w-aluminium nitride, Ge_Al-O_N complex, charge -1, spin 1/2, about C1 symmetry, nucleus: Al with 4 N at 1.85 to 1.90 Å, 3.14 Å from the atom with the most spin
functional: DD-PBE0 on HSE06 geometries
remark: this charge is never the stable one; the isotropic part lacks core polarization
²⁷Al isotropic hyperfine coupling constant: 18.8 MHz
²⁷Al dipolar hyperfine coupling b (A_∥ = a_iso + 2b): 0.86 MHz

amorphous oxide of In and Ga in the atomic ratio 1:5, O atom (bonded to 3 Ga; 2.23 Å from the defect) at interstitial H (charge -1; as a hydroxyl; nearest metals Ga at 2.5 Å, In at 2.7 Å, Ga at 2.7 Å, Ga at 2.9 Å and Ga at 2.9 Å)
functional: LAK on r²SCAN geometries
remark: such values missed their lab check; a learned potential made the glass; metals trap two of the electrons, and in HSE06 such forms are almost never as stable as charge +1
¹⁷O quadrupolar coupling constant C_Q: 4.04 MHz

amorphous SiO2 with 4.1 OH per nm², band of the Si-O stretch of OH bonded to Ru and Si (mixed with the Si-O stretch of OH bonded to Si; one mode per cell) at the reacting site before the step O-H* + O-Ru(C5H5)* → (O)2Ru* + CpH (earlier: RuCp2 binds at O-H and loses Cp as CpH), 1.5 nm² cell
functional: PBEsol
remark: such values missed their lab check in r2SCAN+rVV10; one small patch, and a learned potential made the glass
harmonic vibrational frequency: 898 1/cm

wurtzite ZnO [P63mc], Cu on Zn's site next to Mg on Zn's site, charge +1, spin 1, about C1 symmetry, nucleus: Zn with 4 O at 1.95 to 2.04 Å, 3.31 Å from the atom with the most spin
functional: r²SCAN on HSE06 geometries
remark: the isotropic part lacks core polarization
⁶⁷Zn Fermi contact parameter a: -4.17 MHz
Zn-67 anisotropic HFCC A_dip (A∥ = A_iso + 2A_dip): -0.50 MHz

amorphous oxide of In and Ga in the atomic ratio 1:2, In atom (bonded to 6 O; 3.79 Å from the defect) at an O vacancy holding two H (charge +2; as one H on metal and a hydroxyl; the missing O was bonded to 3 Ga; nearest metals Ga at 2.0 Å, Ga at 2.1 Å, Ga at 2.3 Å, Ga at 2.8 Å and Ga at 3.1 Å)
functional: HSE06 on r²SCAN geometries
remark: such values missed their lab check, which had only other elements; a learned potential made the glass
indium-115 quadrupolar coupling C_Q: -264 MHz

an O vacancy in amorphous In-W oxide (In:W = 14:1), mean over sites
functional: HISS
remark: a learned potential made the glass; not checked against measurements
lowest vacancy hopping barrier for a single hop in the +2 charge state: 0.62 eV

O vacancy near the amorphous Y2O3/amorphous SiO2 interface, 4.3 Å into the amorphous SiO2 from interface 1, at a site bonded to 2 Si
functional: HSE06
remark: one site in one model; this method missed its lab check
isotropic Si-29 hyperfine coupling constant of the atom with the largest spin density, charge state +1: -1160.7 MHz

B_Si with additional H near the interface of HfO2/SiO2 on strained Si0.75Ge0.25(001) (strained to Si), 0.0 Å into the Si0.75Ge0.25 from interface 1, the upper (001) face of Si0.75Ge0.25 against SiO2
functional: r2SCAN
remark: one site in one model; not checked against measurements
passivation reaction energy relative to H2 molecules, with the Fermi level at Si0.75Ge0.25 midgap (negative if exothermic): -0.69 eV

(2×1) reconstruction of clean Si(001), band of the scissor of BH2 bonded to Si and Sn (one mode per cell) at the reacting site after the step BH3(g) → BH2* + H* (at the two atoms of one dimer (bare Si and bare Sn)), 2.4 nm² cell
functional: PBEsol
remark: not checked against measurements; the product may have lower forms
IR band intensity per simulation cell (electric field along the surface normal): 7.1 km/mol

gas-phase dissociative electron attachment e⁻ + InMe(OtBu) → In(OtBu) + CH3⁻
functional: CCSD(T)//ωB97X-D3(BJ)
remark: not checked against measurements
thermochemical reaction threshold ΔE(0 K): 0.55 eV

4H-carborundum, Ru_i, net spin 1 μB at charge +1 and 0 μB at charge 0, in a metastable form at charge +1
functional: HISS
remark: one charge is never the lowest (negative U); this method missed its lab check
(+1/0) donor level above the valence band: 1.87 eV
donor ionization energy (+1/0): 1.81 eV

β-Si3N4(0001) surface with 6.0 NH2/nm² and 6.0 NH/nm², reaction N-Ta(NH2)2(NMe2)2* + NH3 → N-Ta(NH2)3(NMe2)* + HNMe2 (co-reactant's ligand exchange; following N-H* + Ta(NMe2)5 → N-Ta(NMe2)4* + HNMe2 and then N-Ta(NMe2)4* + NH3 → N-Ta(NH2)(NMe2)3* + HNMe2 and then N-Ta(NH2)(NMe2)3* + NH3 → N-Ta(NH2)2(NMe2)2* + HNMe2; the grafted Ta is bonded to one NH of the surface), 1.50 nm² cell
functional: HSE06-D3(BJ)//r²SCAN+rVV10 with a ωB97M-V cluster correction
remark: r2SCAN+rVV10 missed its lab check on barriers
transition-state energy above the adsorbed reactants: 0.93 eV
barrier height measured from the separated reactants: 0.51 eV
reverse activation energy relative to the adsorbed products: 0.40 eV

Ge(100)-(2×1), with one H on each dimer atom, N atom (in C6H18N3Ti; bonded to 2 C and Ti; one of 3 alike) of the adsorbed product of the step Ge-H* + Ti(NMe2)4 → Ge-Ti(NMe2)3* + HNMe2, coverage 0.78 per nm²
functional: HSE06 ΔSCF on r²SCAN+rVV10 geometries
remark: not checked against measurements; the product may have lower forms
N 1s BE shift (ref. N bonded to 2 C and Ti in TDMAT gas): 0.03 eV

cubic gallium monophosphide, Au_i
functional: r2SCAN
Bader charge on Au for defect charge state q = +1: -0.31 e
Bader charge on Au for defect charge state q = 0: -0.33 e
Bader charge on Au for defect charge state q = -1: -0.33 e

TiN (titanium(III) nitride) [Fm-3m], C_i, another low site, C takes a site of N and pushes that atom out, C next to 1 N, host N displaced off the lattice sites, 0.44 Å from the nearest ideal N site
functional: RPBE on rescaled r²SCAN geometries
remark: not checked against measurements
E − E_min, E_min being r2SCAN's most stable C site (1 N neighbours, host N off its ideal sites), without zero-point correction: 0.14 eV

amorphous oxide of In and Ga in the atomic ratio 3:1, O atom (bonded to 3 In and 1 Ga; 3.97 Å from the defect) at interstitial H (charge +1; as a hydroxyl; nearest metals In at 2.7 Å, In at 2.7 Å, In at 2.8 Å, In at 2.9 Å and In at 3.0 Å)
functional: HSE06 on r²SCAN geometries
remark: such values missed their lab check; a learned potential made the glass; includes a lasting rearrangement of the glass; the sign means little, as η is near 1
¹⁷O quadrupolar coupling constant C_Q: 2.25 MHz

monoclinic zirconium(IV) oxide, Cl_O-Ta_Zr complex, charge -1, spin 1/2, on the O site with 3 Zr at a mean 2.09 Å, about C1 symmetry, nucleus: O with 2 Zr at 2.06 to 2.13 Å and 1 Ta at 2.09 Å, 2.09 Å from the atom with the most spin
functional: PBEsol on HSE06 geometries
remark: this charge is never the stable one
¹⁷O isotropic hyperfine coupling constant: 2.35 MHz
uniaxial hyperfine constant b of the oxygen-17 nucleus (A∥ = a + 2b): -2.42 MHz
Voronoi spin population of the atom: 0.025 electrons

ordered ZnSe0.25S0.75 [P-43m], Li_i, an ordered alloy
functional: r²SCAN with HSE06 band edges + a hydrogenic model with r²SCAN's band mass
remark: a lower state may be missing; the host's gap may be too narrow
(+1/0) donor level above the valence band: 3.00 eV
donor ionization energy (+1/0): 0.03 eV

OH⁻ attack on a Ge(OH)3-OGe(OH)3 cluster representing GeO2 with Ge–O bond rupture in aqueous medium, 1 further explicit water, etchant at 1 mol/L, associative path
functional: ωB97M-V/SMD//B3LYP-D4
remark: this method missed its lab check; with so few waters the barrier may be far off
free energy of activation ΔG_act (25 °C, max. rise from reactants or any prior minimum): 37.1 kJ mol⁻¹
log10 of the Eyring rate constant per bond (s⁻¹) at 25 °C and 1 M etchant: 6.3

α-PdCl2(110) surface, top Pd atom (originally bonded to 4 Cl) carrying 1 NMe2 (the surface has 1 Cl fewer), 1.55 nm² cell
functional: r²SCAN+rVV10
Bader partial charge on the palladium atom: 0.68 e
total Bader charge of the ligands: -0.04 e
Δz(Pd), outward positive: 0.35 Å
minimum Pd-surface bond length: 2.33 Å
number of bonds still linking the Pd atom to the surface: 3

gas-phase ligand exchange Ni(Me-amd)2 + BH3 → NiH(Me-amd) + BH2N(C(CH3)(NCH3))(CH3), Me-amd: N,N'-dimethylacetamidinate
functional: r²SCAN-D4//ωB97X-D3(BJ)
remark: not checked against measurements; spin-contaminated
enthalpy of the singlet transition state for step 2 of 2 relative to the separated reactants at 298 K: -107.4 kJ mol⁻¹

Ir(111), with a quarter layer of O in fcc hollows (2×2), Cl atom (bonded to Ga, and to Ir of the surface) of intact adsorbed GaCl3, coverage 0.98 per nm²
functional: r²SCAN ΔSCF on r²SCAN+rVV10 geometries
remark: its lab check passed, but had no case like this; at best metastable, as a reacted form is lower
E_B(Cl 2p3/2) (E_F = 0, calibrated to one experimental line): 198.51 eV

isolated graphene monolayer, one impact of a neutral 5 eV F atom, incident along the normal, aimed at a point 0.1 Å from the highest C atom, on a line that passes 0.10 Å from C at the top and 1.36 Å from C at the top, slab at 0 K
functional: r²SCAN molecular dynamics
remark: not checked against measurements; an atom too slow to escape was removed all the same; one trajectory, not a mean
number of ruptured substrate bonds in the final configuration: 0.00

argutite (germanium(IV) oxide), Fe_Ge, net spin 3 μB at charge +1 and 2 μB at charge 0
functional: HSE06
remark: such values missed their lab check
emission linewidth at 0 K for electron capture by the +1 charge state: 0.51 eV